First-principles data

Crystal & Case & Functional & Remark & Infrared intensity (per cell, field normal to the surface) [km/mol] \\
\hline
alpha-cristobalite SiO2 (101) surface carrying 4.9 × 10¹⁴ single silanols/cm² & band of the B-O stretch of O bonded to B and Si (mixed with the symmetric B-O stretch of OH bonded to B; one mode per cell) at the reacting site before the step B-O-H* + Hf(NMe2)4 → B-O-Hf(NMe2)3* + HNMe2 (earlier: BCl3 binds at O-H and loses Cl as HCl, then H2O replaces the grafted group's Cl with OH, releasing HCl (twice)), A_cell = 1.6 nm² & PBEsol & not checked against measurements & 200 \\